{"compound": "monoclinic RbKAuSb", "space_group": "P2₁/m", "system": "substitutional cesium impurity at the rubidium site, on 1 of 8 sublattice sites", "method": "DFT (LDA)", "remark": "doubtful: it includes the strain energy of another functional's geometry", "substitution energy [eV]": -0.06}